Calculated properties

At the PET-MAD-S 1.6 (machine-learned potential) level, chalcopyrite ZnGeN$_{2}$ shows an elastic stiffness c44 of 150.5 GPa, a ν (Hill average) of 0.261, an aggregate compressional wave velocity V$_{P}$ of 7.196 km s⁻¹, a transverse wave speed c$_{T}$ in a polycrystalline solid of 4.092 km s⁻¹ and a Debye temperature Θ$_{D}$ from the average sound velocity of 603.3 K. According to MACE-MPA-0 (machine-learned potential), Nb$_{4}$AlSiC$_{2}$ (space group P$\bar{6}$m2) has an elastic stiffness c44 of 115.5 GPa, a ν (Hill average) of 0.282, an aggregate compressional wave velocity V$_{P}$ of 6.694 km s⁻¹, a transverse wave speed c$_{T}$ in a polycrystalline solid of 3.690 km s⁻¹ and a Debye temperature Θ$_{D}$ from the average sound velocity of 503.7 K. According to PET-MAD-S 1.6 (machine-learned potential), the lanthanum yttrium tin selenide LaYSnSe (space group R3m) has an elastic stiffness c44 of 47.68 GPa, a ν (Hill average) of 0.309, an aggregate compressional wave velocity V$_{P}$ of 3.931 km s⁻¹, a transverse wave speed c$_{T}$ in a polycrystalline solid of 2.068 km s⁻¹ and a Debye temperature Θ$_{D}$ from the average sound velocity of 222.4 K. At the PET-OMat-S (machine-learned potential) level, Y2ZnFe3 (space group R-3m) shows an elastic stiffness c44 of 24.66 GPa, a ν (Hill average) of 0.301, an aggregate compressional wave velocity V$_{P}$ of 4.172 km s⁻¹, a transverse wave speed c$_{T}$ in a polycrystalline solid of 2.227 km s⁻¹ and a Debye temperature Θ$_{D}$ from the average sound velocity of 291.7 K. At the GFN1-xTB (tight binding) level, ordered Sn$_{0.5}$Ge$_{0.25}$Si$_{0.25}$ (space group P$\bar{4}$m2) shows an elastic stiffness c44 of 20.28 GPa, a ν (Hill average) of 0.377, an empirical-model Hv of 2.674 GPa, an aggregate compressional wave velocity V$_{P}$ of 4.223 km s⁻¹, a transverse wave speed c$_{T}$ in a polycrystalline solid of 1.877 km s⁻¹ and a Debye temperature Θ$_{D}$ from the average sound velocity of 207.9 K. At the PET-MAD-S 1.6 (machine-learned potential) level, the strontium silver fluoride SrAgF$_{4}$ (space group I4/mcm) shows an elastic stiffness c44 of 25.88 GPa, a ν (Hill average) of 0.332, an aggregate compressional wave velocity V$_{P}$ of 4.507 km s⁻¹, a transverse wave speed c$_{T}$ in a polycrystalline solid of 2.260 km s⁻¹ and a Debye temperature Θ$_{D}$ from the average sound velocity of 303.4 K. According to PET-OMat-S (machine-learned potential), ZrRhCuSi2 (space group I-4m2) has an elastic stiffness c44 of 72.92 GPa, a ν (Hill average) of 0.331, an aggregate compressional wave velocity V$_{P}$ of 5.937 km s⁻¹, a transverse wave speed c$_{T}$ in a polycrystalline solid of 2.981 km s⁻¹ and a Debye temperature Θ$_{D}$ from the average sound velocity of 404.0 K. At the MACE-MPA-0 (machine-learned potential) level, the cadmium mercury beryllium sulfide Cd$_{2}$HgBe$_{2}$S$_{5}$ (space group R3m) shows an elastic stiffness c44 of 15.57 GPa, a ν (Hill average) of 0.356, an aggregate compressional wave velocity V$_{P}$ of 4.255 km s⁻¹, a transverse wave speed c$_{T}$ in a polycrystalline solid of 2.011 km s⁻¹ and a Debye temperature Θ$_{D}$ from the average sound velocity of 242.5 K.